Computed values

the reaction NbCp(CO)4* → NbCp(CO)3* + CO* on Si-terminated NbSi2(10-12); r2SCAN+rVV10//rev-vdW-DF2 (remark: the same calculation in rev-vdW-DF2 missed its lab check); activation barrier relative to the adsorbed reactant: 0.41 eV; apparent activation barrier, referenced to the gas-phase reactant: -1.33 eV
atomic H adsorbed on fluorinated MgO(111), with 13.1 bridging F per nm², coverage of 1.09 nm⁻²; r2SCAN+rVV10; Bader charge on the adsorbate (net, positive for electron loss): 0.01 e; adsorption-induced change in vacuum level, ΔE_vac: 0.01 eV; absolute Hirshfeld spin moment of the adsorbate: 0.93 μB
amorphous SiO₂ with 4.1 OH per 100 Å² of surface, Mo(CO)6 adsorbed on a full inhibitor layer of trimethoxy(propyl)silane (bound by Si(nPr)(OMe)3 + H* → SiC5H13O2* + CH4O; 2.8 per nm²), 1.45 nm² periodic slab model; r2SCAN+rVV10 (remark: not checked against measurements; one patch of a glass that a learned potential made; the slab has a lower form); energy change on adsorption of the intact molecule (negative if bound): -0.47 eV
polar orthorhombic (Pca21) Hf₀.₅Zr₀.₅O₂ with Sc on 6.25% of the cation sites and compensating vacancies on 1.56% of the O sites, (111) film, εxx = εyy = -1%, single SQS cell (Hf₁₅Zr₁₅Sc₂O₆₃); r2SCAN+rVV10; effective CN of O: 3.4; average first-shell bond length of O: 2.128 Å
amorphous In-Ga-Zn oxide (In:Ga:Zn = 4:1:1), O atom (neighbours Ga at 1.94 Å (which has 4 O), Ga at 1.98 Å (3 O), In at 2.23 Å (6 O), In at 2.41 Å (5 O); 1.71 Å from the defect) at an O vacancy (charge 0; the missing O was bonded to 1 In and 2 Ga; nearest metals Ga at 1.4 Å, In at 1.9 Å, Ga at 2.0 Å, In at 3.5 Å and In at 3.6 Å); HSE06 on r2SCAN geometries (remark: such values missed their lab check; a learned potential made the glass); ¹⁷O quadrupole coupling C_Q (eQV_zz/h): 2.85 MHz; η (EFG): 0.46
3C-SiC (F-43m), O on C's site next to a vacancy of Si, 3C polytype, charge 0, spin 1, about C3v symmetry, nucleus: Si with 4 C at 1.88 to 1.89 Å, 4.66 Å from the atom with the most spin, mean of 6 alike; HSE06; ∫(ρ↑ − ρ↓) dV over the atom's Voronoi cell: 0.004 electrons; local p-channel spin population (PAW-sphere projection): 0.002 electrons; atomic d spin population ρd (PAW sphere): 0.001 electrons
Ta (Im-3m), free-standing 1.81 nm thick (111) film, 19 atomic layers, 300 K, current along [10-1], by projection on atomic spheres; r²SCAN (remark: magnetic here, unlike the bulk, perhaps spuriously; functionals differ widely on its moments); relative contribution of atomic layer 7 from the top to the ballistic conductance: 6.5 %; relative contribution of atomic layer 8 from the top to the ballistic conductance: 6.5 %; relative contribution of atomic layer 9 from the top to the ballistic conductance: 6.3 %; relative contribution of atomic layer 10 from the top to the ballistic conductance: 6.6 %
aqueous cleavage of the Zn-O bond of Zn(OH)(H2O)2-OGa(OH)2(H2O) (a cluster model of an oxide of In, Ga, Zn or Sn, such as IGZO or ITO) by F⁻, 3 extra explicit H2O, [etchant] = 1 M, incoming ligand coordinates to the metal first; ωB97M-V/SMD//B3LYP-D4 (remark: this method missed its lab check; the metal has fewer neighbors than in many solids, so may react far more easily than its film; the metal may hold too few waters; ωB97M-V's barriers on metals are below measured ones; forms with a further bridge, which can be much lower, were left out); gas-phase electronic contribution to the activation free energy at 25 °C: 29.3 kJ/mol; continuum solvation correction ΔΔG_solv to the free-energy barrier at 25 °C: -1.2 kJ/mol; zero-point correction to the Gibbs free energy barrier at 25 °C: -0.7 kJ/mol; thermal enthalpy component of the free energy barrier at 25 °C: -2.3 kJ/mol; −TΔS‡ at 25 °C: 4.3 kJ/mol
aqueous cleavage of the Ge-Ge bond of Ge(OGeH3)3-GeH3 (a cluster model of germanium under its native oxide) by OH⁻, 3 additional explicit water molecules, 1 M etchant, associative mechanism; ωB97M-V/SMD//B3LYP-D4 (remark: this method missed its lab check); ΔG(separated reactants → reactant complex) at 25 °C: 29.1 kJ/mol; G_rel of the 1st TS (forming Ge–O bond, 25 °C, zero at separated reactants): 47.7 kJ/mol; relative free energy ΔG of the adduct IM1 at 25 °C (separated reactants taken as zero): 16.3 kJ/mol; free energy of the second transition state (Ge–Ge bond breaking) with respect to the isolated reactants at 25 °C: 71.4 kJ/mol; free energy of intermediate 2, with the bond cleaved and a new group on the centre, relative to the isolated reactants at 25 °C: 55.3 kJ/mol; ΔG(separated reactants → H-transfer TS3) at 25 °C: 75.0 kJ/mol
CH₃F on Si(100)-(2×1) where every dimer carries one OH on one atom and one H on the other, the OH always on the same side of the row, intact molecule, surface coverage 0.85 nm^-2; RPBE-D3//r2SCAN+rVV10 (remark: not checked against measurements); adsorption energy (negative if bound): -0.27 eV
SiO2 on Si0.75Ge0.25(110) strained to Si, Si dangling bond (backed by three Si, a centre of the Pb family) with added H near the interface, 1.0 Å into the Si0.75Ge0.25 from interface 1; HISS (remark: one site in one model; shallow levels aren't counted; a lower structure may be missing); equilibrium defect charge state across the full band gap of Si₀.₇₅Ge₀.₂₅: 0.00 e
polar dissociation of an isolated AlCl(AsH₃) molecule to Al(AsH₃)⁺ and Cl⁻ by electron impact; CCSD(T)//ωB97X-D3(BJ) (remark: not checked against measurements); thermochemical threshold at 0 K: 6.94 eV
hexagonal La₂O₃ (P3̄m1, No. 164), lanthanum–oxygen divacancy, charge -2, spin 1/2, on the O site with 4 La at a mean 2.39 Å, about Cs symmetry, nucleus: La with 6 O at 2.31 to 2.83 Å, with the most spin; PBEsol on HSE06 geometries; ∫(ρ↑ − ρ↓) dV over the atom's Voronoi cell: 0.209 electrons
bare (0001)-oriented cobalt surface, ordered monolayer of the amine C12H27N (R-NH2 → RNH2*, R = dodecyl), surface density 4.76 molecules per nm², 1 in each cell; optB88-vdW on rev-vdW-DF2 geometries (remark: not checked against measurements); average reaction energy per adsorbate (uncoated surface and gas as reference, negative = favourable): -2.12 eV
isolated slab with 8 metal-atom layers built from bulk Fm-3m HfO₂ in the (110) orientation, adsorbate density 3 H₂O/36 Å² on each face; r2SCAN+rVV10 (remark: not checked against measurements; the film left that phase as it relaxed, and what it became depends on the search; some molecules are loosely bound and turn easily; sensitive to the arrangement of H); mean d(cation–OH) for OH bonded to 3 cations on the face with lower E_vac: 2.25 Å; average partial charge (Bader) on OH attached to 3 cations on the face where the vacuum level is lower: -0.68 e; average bond length of H₂O bonded to 1 cation on the surface with the lower vacuum level: 2.21 Å; mean Bader charge on H₂O coordinated to 1 cation on the lower-vacuum-level side: -0.01 e
ClF₃ on β-Si₃N₄(0001) with surface coverages of 6.0 NH₂/nm² and 6.0 NH/nm², coverage 0.67 per nm², reacted: split into F2Cl (unbound) and F (on N), 1 Cl-F bond opened; rev-vdW-DF2//r2SCAN+rVV10 (remark: not checked against measurements; other products may be lower); reactive chemisorption energy, gas-phase reference (negative = exothermic): -1.87 eV